## Sc3Fe4IrC2 [P4/mbm]
DFT (PBE) results
magnetization M: 0.12 μB per atom